Computed values

Within r2SCAN+rVV10, PdPS in Pbcn (remark: without LO-TO splitting) is found to have a highest optical phonon frequency at Γ of 483 cm^-1.
triclinic Zr(SCN)₂S in P1̄ was studied in r2SCAN+rVV10 (remark: without LO-TO splitting), where its highest optical phonon frequency at Γ equals 2102 cm^-1.